At the PBE0-D3(BJ)//ωB97X-D3(BJ) level, gaseous Rh(NH2)2 (name: diamidorhodium) (remark: not checked against measurements; a ground state's spin is unsure) shows an adiabatic ionisation potential (AIP) of 7.62 eV, an EA_ad of 1.15 eV and an anion VDE of 1.42 eV.